Simulation summary

ωB97M-V//r²SCAN+rVV10 gives the reaction O-H* + HfCl4 → O-HfCl3* + HCl at a full inhibitor layer of methanesulfonic acid (bound by MeSO3H + OH* → CH3SO3* + H2O; 3.4 per nm²), less one molecule per cell, on amorphous SiO2 with 4.1 OH per nm² (1.45 nm² cell) (remark: not checked against measurements; one patch of a glass that a learned potential made; the slab has a lower form) a transition-state energy (relative to the separated reactants) of -0.45 eV, an activation barrier (from the adsorbed state) of 0.96 eV, a shift of the transition-state energy by the inhibitor (inhibited less uninhibited surface, each at its best site) of 0.26 eV, a reaction energy (from the separated reactants to the adsorbed products) of -0.66 eV and a reaction energy (from the separated reactants to the separated products) of -0.62 eV.